Calculated properties

## tetragonal ordered Mg0.25Hg0.25Cd0.5Te (I-4, no. 82)
PBE results
remark: doubtful: it includes the strain energy of another functional's geometry
energy of mixing from MgCdTe2 and HgCdTe2 in the I-42d structure: 3.256 meV/atom